Compound	Symmetry	Functional	Result
CeNiSb₂	P2₁/m	r²SCAN	n(Sb 5s) per atom summed over filled states 1.6; centre of gravity of the occupied Sb 5s states with respect to the Fermi energy -9.52 eV; n(Sb 5p) per atom summed over filled states 3.4; centre of gravity of the occupied Sb 5p states with respect to the Fermi energy -2.99 eV
ordered NbGe₀.₅Si₀.₅Sb	P4̄m2	r²SCAN	n(Nb 4d) per atom summed over filled states 4.6; centre of gravity of the occupied Nb 4d states with respect to the Fermi energy -2.77 eV; n(Ge 4s) per atom summed over filled states 1.3; centre of gravity of the occupied Ge 4s states with respect to the Fermi energy -9.54 eV; n(Ge 4p) per atom summed over filled states 2.7; centre of gravity of the occupied Ge 4p states with respect to the Fermi energy -4.23 eV
As₄S₄ (tetraarsenic tetrasulfide)	C2/c	r2SCAN+rVV10	n(As 4s) per atom summed over filled states 1.8; mean energy of the filled arsenic 4s states measured from the valence band edge -10.26 eV; n(As 4p) per atom summed over filled states 3.0; n(S 3p) per atom summed over filled states 4.4; mean energy of the filled sulfur 3p states measured from the valence band edge -2.96 eV
BiMn2O5	Pbam	r2SCAN+U	n(O 2p) per atom summed over filled states 5.0; mean energy of the filled oxygen 2p states measured from the valence band edge -3.34 eV
CaEuPd4Tl2	P-6m2	r²SCAN	n(Eu 5d) per atom summed over filled states 1.6; centre of gravity of the occupied Eu 5d states with respect to the Fermi energy -2.96 eV; n(Eu 4f) per atom summed over filled states 6.8; centre of gravity of the occupied Eu 4f states with respect to the Fermi energy -0.27 eV; n(Pd 4d) per atom summed over filled states 9.4; centre of gravity of the occupied Pd 4d states with respect to the Fermi energy -2.80 eV
HfV₃Ga₂N₂	P3m1	r²SCAN	n(Ga 4p) per atom summed over filled states 2.3; centre of gravity of the occupied Ga 4p states with respect to the Fermi energy -3.26 eV; n(N 2p) per atom summed over filled states 4.1; centre of gravity of the occupied N 2p states with respect to the Fermi energy -6.18 eV
MoBr₄ (molybdenum tetrabromide)	Cmc2₁	r2SCAN+U+rVV10	n(Mo 4d) per atom summed over filled states 4.6; mean energy of the filled molybdenum 4d states measured from the valence band edge -3.37 eV; n(Br 4p) per atom summed over filled states 5.2; mean energy of the filled bromine 4p states measured from the valence band edge -2.35 eV
V3PtBe8	P3m1	r²SCAN	n(V 3d) per atom summed over filled states 3.8; centre of gravity of the occupied V 3d states with respect to the Fermi energy -1.45 eV; n(Pt 5d) per atom summed over filled states 8.7; centre of gravity of the occupied Pt 5d states with respect to the Fermi energy -4.85 eV
ScTaPd₁₄	P4/mmm	r²SCAN	n(Sc 3d) per atom summed over filled states 1.7; centre of gravity of the occupied Sc 3d states with respect to the Fermi energy -2.80 eV; n(Ta 5d) per atom summed over filled states 3.5; centre of gravity of the occupied Ta 5d states with respect to the Fermi energy -3.43 eV; n(Pd 4d) per atom summed over filled states 9.3; centre of gravity of the occupied Pd 4d states with respect to the Fermi energy -2.72 eV
Ga₂ThCl₆	P2₁/c	r2SCAN+rVV10	n(Ga 4s) per atom summed over filled states 1.9; mean energy of the filled gallium 4s states measured from the valence band edge -2.09 eV; n(Ga 4p) per atom summed over filled states 0.8; n(Th 6d) per atom summed over filled states 2.0; n(Th 5f) per atom summed over filled states 0.6; mean energy of the filled thorium 5f states measured from the valence band edge -1.73 eV
Cs₅OsO₆	C2/m	r²SCAN	n(Cs 5p) per atom summed over filled states 5.9; mean energy of the filled cesium 5p states measured from the valence band edge -9.60 eV; n(Os 5d) per atom summed over filled states 4.9; mean energy of the filled osmium 5d states measured from the valence band edge -6.05 eV; n(O 2p) per atom summed over filled states 5.0; mean energy of the filled oxygen 2p states measured from the valence band edge -3.32 eV
SrCoPuO₆	P3̄1c	r2SCAN+U	n(Co 3d) per atom summed over filled states 7.1; mean energy of the filled cobalt 3d states measured from the valence band edge -2.32 eV; n(Pu 6d) per atom summed over filled states 1.6; mean energy of the filled plutonium 6d states measured from the valence band edge -4.05 eV; n(Pu 5f) per atom summed over filled states 4.7; mean energy of the filled plutonium 5f states measured from the valence band edge -2.24 eV
La₅CuS₈	I4̄	r²SCAN	n(La 5d) per atom summed over filled states 1.8; n(La 4f) per atom summed over filled states 0.2; mean energy of the filled lanthanum 4f states measured from the valence band edge -2.23 eV; n(Cu 3d) per atom summed over filled states 9.9; mean energy of the filled copper 3d states measured from the valence band edge -0.90 eV; n(S 3p) per atom summed over filled states 4.7
petedunnite (CaZnSi2O6)	C2/c	r²SCAN	n(Zn 3d) per atom summed over filled states 10; mean energy of the filled zinc 3d states measured from the valence band edge -3.54 eV; n(Si 3p) per atom summed over filled states 0.9; mean energy of the filled silicon 3p states measured from the valence band edge -4.70 eV; n(O 2p) per atom summed over filled states 5.2; mean energy of the filled oxygen 2p states measured from the valence band edge -2.94 eV
LaAuZn₂Ge	Imm2	r²SCAN	n(La 5d) per atom summed over filled states 2.5; centre of gravity of the occupied La 5d states with respect to the Fermi energy -2.31 eV; n(La 4f) per atom summed over filled states 0.2; centre of gravity of the occupied La 4f states with respect to the Fermi energy -1.80 eV; n(Au 5d) per atom summed over filled states 9.6; centre of gravity of the occupied Au 5d states with respect to the Fermi energy -4.94 eV
Ra₃Sc₂UO₉	P3̄m1	r²SCAN	n(Sc 3d) per atom summed over filled states 1.2; mean energy of the filled scandium 3d states measured from the valence band edge -2.05 eV; n(U 6d) per atom summed over filled states 1.9; mean energy of the filled uranium 6d states measured from the valence band edge -3.31 eV; n(U 5f) per atom summed over filled states 2.5; mean energy of the filled uranium 5f states measured from the valence band edge -2.08 eV